orthorhombic aluminum tetraoxycarbide (space group #36), +1% biaxial strain parallel to (001), zero out-of-plane strain
functional: r2SCAN+D3(BJ)-ATM
lowest zone-center optical phonon frequency (negative if imaginary): 160.4 1/cm
ε∞ (isotropic average): 3.152
polarization-averaged long-wavelength refractive index: 1.775
measured: unstrained Al4CO4 (orthorhombic): refractive index = 2.01 (at 589 nm, greatest principal value)

cubic Ta6AgSn (space group #200)
functional: WC
remark: doubtful: the average over energy may be far from the value at the Fermi level itself, and can even change the other way
DOS within ~0.2 eV of EF: 1.458 states/eV per atom